AlF/Al3Ta(110) (Al-terminated)
functional: RPBE//rev-vdW-DF2
remark: the same calculation in rev-vdW-DF2 missed its lab check on binding energies
adsorption Gibbs free energy ΔG_ads(T, p) at T = 200 °C and p = 10 Pa, harmonic approximation: -0.07 eV
adsorption Gibbs free energy ΔG_ads(T, p) at T = 300 °C and p = 10 Pa, harmonic approximation: 0.15 eV
adsorption Gibbs free energy ΔG_ads(T, p) at T = 400 °C and p = 10 Pa, harmonic approximation: 0.37 eV

Si DB (back bonds: 2 Si, 1 O) + H near the SiO2/Si(001) interface, 1.3 Å into the Si from interface 1
functional: HISS
remark: one site in one model; shallow levels aren't counted; a lower structure may be missing
q for all EF within the Si band gap: 0.00 e

the reaction Cu(iPr-amd)* + O* → Cu* + CH3CH(CH3)NC(CH3)(O)NCH(CH3)CH3* on Cu(111), iPr-amd: N,N'-diisopropylacetamidinate
functional: RPBE//rev-vdW-DF2
ETS − EIS, with the reactants adsorbed separately as the initial state: 2.26 eV

tetragonal MoSi2 (No. 139), C11b structure, in compression along [110], other stresses relaxed
functional: RPBE
true compressive stress at 0.8% compression: 3.36 GPa
true compressive stress at 2% compression: 8.71 GPa
true compressive stress at 4% compression: 18.5 GPa
true compressive stress at 6% compression: 29.2 GPa
true compressive stress at 8% compression: 40.6 GPa
true compressive stress at 10% compression: 52.7 GPa

reaction Ni(EtCp)2* → Ni(cyclo[C(CHCH3)CHCHCHCH])(EtCp)* + H* on Al/Ni-terminated NiAl(110) precovered with 12.2 Al per nm², 1.64 nm² cell
functional: harmonic transition-state theory on optB88-vdW//rev-vdW-DF2
remark: the same calculation in rev-vdW-DF2 missed its lab check on clean surfaces' barriers; may be too fast, as any rise to the separated fragments isn't counted
lg(k_fwd/s⁻¹) at 200 °C: 2.0
lg(k_fwd/s⁻¹) at 300 °C: 4.0
lg(k_fwd/s⁻¹) at 400 °C: 5.3
log10 of the reactive sticking coefficient at 300 °C: -1.4

free-standing (101) slab of tetragonal (P42/nmc) ZrO2 with 5 cation layers, indexed on a 3.6 × 3.6 × 5.2 Å cell, with 3 H2O taken up on each face per 45 Å² cell
functional: LDA on r2SCAN+rVV10 geometries
remark: not checked against measurements; sensitive to the arrangement of H
magnitude of the vacuum-level step across the film: 0.00 eV

the reaction Pt(cyclo[CCHCHCHCH])(CH3)3* → Pt(CH3)3* + cyclo[CCHCHCHCH]* on Si-terminated PtSi(011) (axes b < a < c)
functional: r2SCAN+rVV10//rev-vdW-DF2
remark: this method puts whole depositions too far uphill
reaction energy relative to isolated adsorbed species, without coadsorbate interactions: -0.53 eV

LuMo6Se8 Chevrel phase, r2SCAN structure
functional: HSE06
Fermi velocity averaged over the Fermi surface: 1.74 ×10⁵ m/s

bare NiSi(010), in the setting Pnma, whose b is the shortest axis, surface Si atom (bonded to 4 Ni and Si, and to O of the adsorbate; 0.1 Å above the adsorbate-free surface's top heavy atom; one of 2 alike) beside reacted EtCOOH (split into C3H5O (on Ni and Si) and OH (on Si)), coverage 0.89 per nm²
functional: r2SCAN ΔSCF on r2SCAN+rVV10 geometries
remark: its lab check passed, but had no case like this; the thin slab distorts; the surface is metastable, as it has a lower form; other products may be lower
Fermi-referenced Si 2p3/2 XPS binding energy calibrated to a single measured peak: 99.73 eV
Si 2p3/2 core-level shift with respect to the substrate line: 0.16 eV
Si 2p3/2 CLS in the initial-state approximation, relative to the substrate peak: -0.10 eV
final-state contribution to the Si 2p3/2 core-level shift relative to the substrate peak: 0.26 eV

diamond cubic Si (Fd-3m), B on Si's site next to Zn on Si's site, charge 0, spin 1/2, about Cs symmetry, nucleus: B with 3 Si at 2.04 Å, part of the defect, 4.29 Å from the atom with the most spin
functional: HSE06
remark: the ground state is unsure; probably depends on the cell's size; in a test radical the isotropic part was over 25% off the all-electron value
principal ¹¹B hyperfine coupling constant of smallest magnitude: -0.02 MHz
intermediate-magnitude principal value of A(¹¹B): 1.40 MHz
principal ¹¹B hyperfine coupling constant with the largest absolute value: -1.66 MHz
core-polarization contribution to the ¹¹B isotropic hyperfine coupling constant: -1.05 MHz

gaseous Ru(PF3)2, name: bis(trifluorophosphine)ruthenium
functional: PBE0-D3(BJ)//ωB97X-D3(BJ)
remark: not checked against measurements; a ground state's spin is unsure
vertical IP: 7.79 eV
first adiabatic ionization energy: 7.17 eV
EA_vert: 1.41 eV
adiabatic electron affinity (AEA): 1.91 eV

amorphous Al2O3 surface with an OH density of 7.2 nm⁻², reaction O-H* + MoCp2H2 → O-MoH2(C5H5)* + CpH (MoCp2H2 = bis(cyclopentadienyl)dihydridomolybdenum), 1.11 nm² cell
functional: ωB97M-V//r2SCAN+rVV10
remark: r2SCAN+rVV10 missed its lab check on barriers; one patch of a glass that a learned potential made; the slab has a lower form
transition-state energy relative to the adsorbed state: 2.16 eV
transition-state energy relative to the separated reactants: 0.93 eV

a-SiO2 (4.1 OH/nm²), band of the Si-O stretch of OH bonded to Si (mixed with the motion of the slab's own bonds; the 3rd highest in wavenumber of 3 such; 2 modes per cell) at the reacting site after the step O-SiHCl2* + H2O → O-SiHCl(OH)* + HCl (earlier: SiHCl3 binds at O-H and loses Cl as HCl), 1.5 nm² cell
functional: r2SCAN+rVV10
remark: one small patch, and a learned potential made the glass; the product may have lower forms
⟨d⟩ of the stretching bonds: 1.620 angstrom
k∥ (Cartesian, interatomic, along the bond): 27.4 eV/Å²
contribution of the assigned motion to the band: 52 %

second transition state in the aqueous cleavage of the Si-Si bond of Si(OH)-Si across the dimer of a nine-atom cage cut from Si(100) and capped with H (a cluster model of silicon) by HF2⁻, 3 further explicit waters, etchant at 1 mol/L, associative path; at this point: Si-Si breaks
functional: ωB97M-V/SMD//B3LYP-D4
Si-Si Wiberg bond order (bond to the leaving group): 0.26
IAO charge on the central Si atom: 1.03 e
net atomic charge of the leaving Si from IAO population analysis: -0.38 e

the gas-phase silylation CuI + SiH4 → Cu(SiH3) + HI
functional: ωB97M-V//ωB97X-D3(BJ)
Eckart tunneling coefficient of the highest-lying transition state at 100 °C: 1
Eckart tunneling coefficient of the highest-lying transition state at 200 °C: 1
Eckart tunneling coefficient of the highest-lying transition state at 300 °C: 1
Eckart tunneling coefficient of the highest-lying transition state at 400 °C: 1

β-Si3N4 (P63/m), P on Si's site next to P on Si's site, charge -1, spin 1/2, about C1 symmetry, nucleus: Si with 4 N at 1.73 to 1.75 Å, 2.88 Å from the atom with the most spin
functional: PBEsol on HSE06 geometries
remark: this charge is never the stable one; the isotropic part lacks core polarization
Si-29 contact hyperfine constant: -35.5 MHz
b(²⁹Si) (A∥ = a + 2b): -2.29 MHz

a free-standing (111) film of 5 cation layers cut from monoclinic (P21/c) HfO2, with 4 × (O replaced by NH) on each face per 49 Å² cell
functional: LDA on r2SCAN+rVV10 geometries
remark: not checked against measurements; sensitive to the arrangement of H
magnitude of the vacuum-level step across the film: 0.00 eV

4H-SiC (P63mc) with In on 2.08% of the C sites (1.0×10²¹ cm⁻³), periodic array of neutral dopants, site beside 4 Si (hexagonal), at the undoped r2SCAN lattice, site symmetry 3m, no spin-orbit coupling
functional: LAK on r2SCAN geometries
remark: not checked against measurements; another form is close in energy, and other methods may prefer it
calculated mean energy of the second-lowest minority-spin impurity band in the gap (above the valence band edge): 1.88 eV
calculated bottom of the second-lowest minority-spin impurity band in the gap (above the valence band edge): 1.78 eV
calculated top of the second-lowest minority-spin impurity band in the gap (above the valence band edge): 1.95 eV
filling of the second-lowest minority-spin impurity band in the gap: 50 %
share on In of the second-lowest minority-spin impurity band in the gap: 32 %
contribution of the neighbors of In to the second-lowest minority-spin impurity band in the gap: 27 %

t-HfO2:Mg (P42/nmc) with 3.12% Mg on the cation sublattice and 1.56% charge-compensating V_O on the O sublattice, clamped to the polar phase's (001) plane at -2% biaxial strain, in its own lowest orientation, one quasi-random Hf31MgO63 cell
functional: r2SCAN
remark: not checked against measurements; the tetragonal cell has distorted in this method
shortest lattice parameter of the pseudocubic cell: 4.927 angstrom
second-longest pseudocubic lattice parameter: 5.134 angstrom
largest pseudocubic lattice parameter: 5.245 angstrom

gas-phase reaction Al(iBu)3 → AlH(iBu)2 + Me2C=CH2
functional: PBE0-D3(BJ)
remark: the same calculation in ωB97M-V missed its lab check; the saddle lies below the separated products
ΔH^‡(298 K), single step: 99.1 kJ mol⁻¹
STS − S_reactants at 298 K and 1 bar, single step: 1 J/(mol K)

amorphous mixed oxide of indium, gallium and zinc in the atomic proportions 3:1:1, O atom (bonded to 1 In and 3 Zn; 2.96 Å from the defect) at an O vacancy holding one H (charge -1; as H on metal; the missing O was bonded to 2 In and 1 Zn; nearest metals In at 1.6 Å, In at 2.1 Å, In at 2.2 Å, Zn at 2.6 Å and Zn at 3.1 Å)
functional: r2SCAN
remark: such values missed their lab check; a learned potential made the glass; it may ionize in a larger cell; metals trap two of the electrons, and in HSE06 such forms are almost never as stable as charge +1
oxygen-17 quadrupolar coupling C_Q: -3.44 MHz
EFG asymmetry parameter η: 0.28

heavily doped InGaZnO4 (R3m) in which 1.4×10²¹ aluminum atoms per cm³ replace 11.1% of the zinc atoms, crystal with Ga and Zn in separate layers, periodic array of neutral dopants, at the undoped r2SCAN lattice, no spin-orbit coupling
functional: r2SCAN
remark: not checked against measurements
band velocity at the Fermi surface normalized to the undoped band's (corrected for the dopant array's band folding): 1
fraction of spectral weight remaining in the unfolded band at the Fermi surface (FS): 99 %
relative Al weight in the band's Fermi-surface states: 0.4 %
projection of the pristine host band onto the atom the dopant replaces, at the Fermi surface: 0.8 %

gas-phase protolysis WOCl4 + (CH3)2NNH2 → WO(CH3N(CH3)NH)Cl3 + HCl
functional: transition-state theory with Eckart tunneling on ωB97M-V//ωB97X-D3(BJ)
remark: this method missed its lab check on rates; overstated, as the saddle lies below the reactants
log10 P_rxn (per collision, T = 100 °C, high-pressure limit): -2.1
log10 P_rxn (per collision, T = 200 °C, high-pressure limit): -3.0
log10 P_rxn (per collision, T = 300 °C, high-pressure limit): -3.6
log10 P_rxn (per collision, T = 400 °C, high-pressure limit): -3.9

gas-phase dissociation AsEt → As + C2H5
functional: PBE0-D3(BJ)//ωB97X-D3(BJ)
remark: not checked against measurements
bond dissociation energy (BDE) at 0 K: 2.27 eV

TiI4(ads) on TiSi(210) (Si-term., b < c < a)
functional: rev-vdW-DF2
remark: this method missed its lab check on binding energies
adsorption Gibbs free energy ΔG_ads(T, p) at T = 200 °C and p = 10 Pa, harmonic approximation: -1.73 eV
adsorption Gibbs free energy ΔG_ads(T, p) at T = 300 °C and p = 10 Pa, harmonic approximation: -1.45 eV
adsorption Gibbs free energy ΔG_ads(T, p) at T = 400 °C and p = 10 Pa, harmonic approximation: -1.18 eV

amorphous mixed oxide of indium, gallium and zinc in the atomic proportions 1:1:2, Ga atom (bonded to 5 O; 3.00 Å from the defect) at interstitial H (charge +1; as a hydroxyl; nearest metals Zn at 2.6 Å, In at 2.6 Å, In at 2.8 Å, Zn at 2.8 Å and Ga at 3.0 Å)
functional: r2SCAN
remark: such values missed their lab check; a learned potential made the glass
⁷¹Ga QCC (C_Q): -10.5 MHz
EFG asymmetry parameter η: 0.36

the bcc Ta(110) / MnP-type NiSi(010) junction, listed from the bottom up, matched at 11:3 surface cells, strained by up to 0.8%, each crystal's close-packed rows turned from the last one's by 7°
functional: PBEsol + spin-orbit coupling + Landauer transport
remark: the same calculation in r2SCAN missed its lab check on sharp joins of pure metals; an idealized interface; a lower structure may exist
ASR (area-specific resistance): 2.03 fΩ m²
1 − T̄ for electrons incident from the lower Ta (T̄ = mean transmission probability): 82.2 %
average electron reflection probability on incidence from the upper NiSi: 44.7 %
areal Landauer conductance: 0.3125 ×10¹⁵ S/m²

a-Ga2O3, Ga atom (neighbours O at 1.82, 1.89 and 1.92 Å; nearest metal Ga at 3.10 Å; 1.92 Å from the defect) with the most spin in its sphere at an O vacancy (charge +1; the missing O was bonded to 3 Ga; nearest metals Ga at 1.9 Å, Ga at 2.0 Å, Ga at 2.2 Å, Ga at 3.1 Å and Ga at 3.3 Å)
functional: r2SCAN
remark: a learned potential made the glass; this form is never the stable one in HSE06
s-orbital spin population in the atom's PAW sphere: 0.137 electrons
p-projected spin density integrated over the atomic PAW sphere: 0.112 electrons
d-projected spin population within the atomic PAW sphere: 0.006 electrons

a single Mo adatom on Mo(110) with In in a quarter of its top layer
functional: transition-state theory on RPBE with r2SCAN+rVV10's prefactor
remark: not checked against measurements; the added element's arrangement is assumed
site-to-site jump frequency per path along the easiest direction at 25 °C: 3.7e-16 s⁻¹
site-to-site jump frequency per path along the easiest direction at 100 °C: 2.1e-10 s⁻¹
site-to-site jump frequency per path along the easiest direction at 250 °C: 0.00075 s⁻¹
site-to-site jump frequency per path along the easiest direction at 400 °C: 3.2 s⁻¹

CuAu-type In0.5Ga0.5As, O_i, an ordered alloy, in the lowest form on its migration path
functional: PBEsol
remark: a rival form or path lies close; not checked against measurements
defect relaxation volume for q = 0: 13.1 Å3

wurtzite GaN (P63mc), Sn on Ga's site next to interstitial N, charge 0, atom: Ga with 5 N at 1.94 to 2.00 Å, 2.0 Å from the defect
functional: r2SCAN
ground-state Bader charge of Ga: 1.70 e
Bader charge difference Δq of Ga (defective minus pristine crystal): 0.09 e

LuCd2 (P6/mmm)
functional: r2SCAN
remark: the lattice has imaginary phonons at 295 K in one or more functionals
lattice parameter a: 4.8725 angstrom
lattice parameter c: 3.3672 angstrom